Calculated properties

methylated amorphous SiO2 (a model of SiOCH), with 2.8 Si-CH3 and 1.4 OH per nm², carrying the product of O-H* + Ru(dmbd)(CO)3 → O-Ru(CO)3(dmbd·H)*, H2 adsorbed, 1.45 nm² cell, gas at 10 Pa
functional: transition-state theory on optB88-vdW//r2SCAN+rVV10
remark: not checked against measurements; one patch of a glass that a learned potential made; the slab may have a lower form
log10 of the equilibrium fractional coverage by the intact molecule at 250 °C, ignoring reactions: -7.2